β-Si3N4, Si-site Mg, total magnetic moment 1 μB for q = -1 and 0 μB for q = -2 by DD-r2SCAN (remark: such values missed their lab check) -> emission linewidth at 0 K for electron capture by the -1 charge state 0.70 eV, luminescence band width at 0 K for capture of a hole by the defect with charge -2 0.61 eV